First-principles data

SevenNet-0 (machine-learned potential) predicts that cubic Na3AuO in No. 221 has a lowest optical phonon at the zone centre (negative if imaginary) of 87.08 cm⁻¹.